Simulation summary

In3GaAl3N7 (space group No. 160), neutral native indium interstitial, 42-atom cell | HSE06 (remark: doubtful: the moment doesn't fit the electron count, so bands are partly filled on this k-mesh) | calculated largest Eg near the Fermi energy 0.332 eV | calculated HOMO-LUMO energy gap ΔEHL 0.000 eV